Computed values

melilite-type strontium zinc silicate, T = 600 K
functional: DFT (r2SCAN)
lattice thermal conductivity within one 100 nm grain (a): 1.4 W/(m K)
lattice thermal conductivity within one 100 nm grain (b): 1.4 W/(m K)
lattice thermal conductivity within one 100 nm grain (c): 1.1 W/(m K)

BO6Sc3 in Cmc21
functional: DFT (r2SCAN)
remark: signs depend on the cell's orientation
second-harmonic coefficient (d33): -2.75 pm/V
second-harmonic coefficient (d31): 1.69 pm/V
second-harmonic coefficient (d32): 1.50 pm/V

AsOYZn in P4/nmm, conduction electrons
functional: r²SCAN + SOC
Seebeck coefficient at 900 K (doping 1e+18 per cm³): -772 μV/K
Seebeck coefficient at 900 K (doping 1e+19 per cm³): -575 μV/K
Seebeck coefficient at 900 K (doping 1e+20 per cm³): -378 μV/K
Seebeck coefficient at 900 K (doping 1e+21 per cm³): -193 μV/K

Cs2Mg(H2P2O7)2·2H2O in P-1, p-type transport
functional: HSE06 + SOC
remark: The holes are so heavy that they may hop rather than move in bands, which the calculation assumes
Seebeck coefficient at 900 K (doping 1e+18 per cm³): 844 μV/K
Seebeck coefficient at 900 K (doping 1e+19 per cm³): 646 μV/K
Seebeck coefficient at 900 K (doping 1e+20 per cm³): 448 μV/K
Seebeck coefficient at 900 K (doping 1e+21 per cm³): 249 μV/K

BiO7Sn2Y in Imma, p-type transport
functional: r²SCAN + SOC
Seebeck coefficient at 900 K (doping 1e+18 per cm³): 716 μV/K
Seebeck coefficient at 900 K (doping 1e+19 per cm³): 518 μV/K
Seebeck coefficient at 900 K (doping 1e+20 per cm³): 324 μV/K
Seebeck coefficient at 900 K (doping 1e+21 per cm³): 155 μV/K

Ba3NiO9Sn2 in P-3m1
functional: r²SCAN+U
rms displacement along one axis at 0 K (Ba): 0.034 Å
rms displacement along one axis at 0 K (Ni): 0.036 Å
rms displacement along one axis at 0 K (Sn): 0.029 Å
rms displacement along one axis at 0 K (O): 0.062 Å

HfO4Sn in I41md, T = 300 K
functional: DFT (r2SCAN)
lattice thermal conductivity within one 100 nm grain (a): 10 W/(m K)
lattice thermal conductivity within one 100 nm grain (b): 10 W/(m K)
lattice thermal conductivity within one 100 nm grain (c): 14 W/(m K)

beta-gold monoselenide in C2/m, conduction electrons
functional: HSE06 + SOC
highest power factor over relaxation time (300 K): 8.8 ×10¹⁰ W/(m K² s)
highest power factor over relaxation time (600 K): 21 ×10¹⁰ W/(m K² s)
highest power factor over relaxation time (900 K): 35 ×10¹⁰ W/(m K² s)